- V4MoRh5 in P4/mmm: DFT-r2SCAN energy of formation -0.4 eV/atom
- BiInS3 in Pnma, (001) surface, 13.0 Å film: HISS electron affinity 4.0 eV
- SrAgCuGe2 in F222: DFT-PBEsol bulk modulus 77 GPa
- In3Ga5As8 in Fmm2, neutral antisite Ga on the In sublattice (GaIn) (site 2 of 2), simulation box of 32 atoms: DFT-r2SCAN mean outward shift of the defect site's first shell of neighbours -0.127 Å, largest shift of a host atom 0.137 Å